Computed values

gas-phase dissociative electron attachment e⁻ + GaMe2(SiH3) → GaMe(SiH3) + CH3⁻ by PBE0-D3(BJ)//ωB97X-D3(BJ) (remark: not checked against measurements) => thermodynamic threshold (T = 0 K) 3.11 eV
gaseous GaMe2I, name: iododimethylgallium by PBE0-D3(BJ)//ωB97X-D3(BJ) (remark: not checked against measurements; probably a little low, as the bonds to iodine come out too short) => VDE of the anion 1.63 eV
6-monolayer-thick MoSe2 film with AbA/BcB/CaC/AbA/BcB/CaC stacking order, registry given bottom first, anions in caps by rev-vdW-DF2 (remark: not checked against measurements) => mean on-site electrostatic potential of layer 2 with respect to that of layer 1 (layers labeled from the bottom) -43.6 mV, mean on-site electrostatic potential of layer 3 with respect to that of layer 2 (layers labeled from the bottom) -54.9 mV, mean on-site electrostatic potential of layer 4 with respect to that of layer 3 (layers labeled from the bottom) -54.7 mV, mean on-site electrostatic potential of layer 5 with respect to that of layer 4 (layers labeled from the bottom) -54.8 mV, mean on-site electrostatic potential of layer 6 with respect to that of layer 5 (layers labeled from the bottom) -63.4 mV
gaseous B(OH)2, name: dihydroxoboron by B2GP-PLYP-D3(BJ)//ωB97X-D3(BJ) (remark: not checked against measurements) => VIE 8.47 eV, adiabatic ionization energy (AIE) 6.74 eV, EA_v 0.18 eV, EA (adiabatic) 0.40 eV, VDE of the anion 0.71 eV
substitutional Cl on the O site in amorphous Ga-Zn-O (Ga:Zn = 1:2), O site, d(O–Ga) = 1.83, 1.85 Å and d(O–Zn) = 1.99 Å in the pristine structure, EF = E_CBM, chemical potentials from ½Cl2 and ½O2 by DD-PBE0 (remark: a learned potential made the glass; not checked against measurements; one site in one model; includes a lasting rearrangement of the glass) => formation energy of the defect in the +1 charge state 2.76 eV, formation energy of the defect in the -1 charge state 3.29 eV
H2O(ads) on β-Si3N4(10-10), surface termination 4.5 NH2/nm² + 4.5 NH/nm², adsorbed as the whole molecule, 0.76 per square nanometre by RPBE-D3//r2SCAN+rVV10 (remark: not checked against measurements) => adsorption energy (negative if bound) -0.55 eV
amorphous Ga-Zn oxide (Ga:Zn = 2:1), O atom (neighbours Ga at 1.85 Å (which has 5 O), Ga at 1.90 Å (4 O), Ga at 1.93 Å (3 O); 3.27 Å from the defect) at an O vacancy (charge +1; the missing O was bonded to 3 Ga; nearest metals Ga at 1.7 Å, Ga at 2.4 Å, Zn at 3.3 Å, Zn at 3.4 Å and Ga at 3.5 Å) by LAK on r2SCAN geometries (remark: not checked against measurements; a learned potential made the glass; this form is never the stable one in HSE06) => Fermi contact coupling A_iso of ¹⁷O -64.1 MHz, smallest-magnitude ¹⁷O A-tensor principal component -53.8 MHz, principal value of A(¹⁷O) with the second-largest magnitude -53.9 MHz, principal value of A(¹⁷O) with the largest magnitude -84.7 MHz
gas-phase reaction [AlF3]2 → 2 AlF3 by a collision-limit estimate on r2SCAN-D4//PBE0-D3(BJ) (remark: not checked against measurements) => log₁₀ of the upper-bound high-pressure-limit rate coefficient in s⁻¹ at 200 °C -4.9, log₁₀ of the upper-bound high-pressure-limit rate coefficient in s⁻¹ at 300 °C -0.9, log₁₀ of the upper-bound high-pressure-limit rate coefficient in s⁻¹ at 400 °C 1.9